Calculated properties

HSE06+D3 predicts that As₂S₂Se (space group P2₁/c) has a theoretical band gap Eg of 1.95 eV. Measurements on As2S2Se (amorphous) find an optical gap of 1.79 eV (298 K, glass; edge at 15% transmission, 0.178 cm thick (absorption about 8 cm-1), optical transmission).
DD-r2SCANH gives AlGaTe₅ (space group I4̄) a theoretical band gap Eg of 1.88 eV.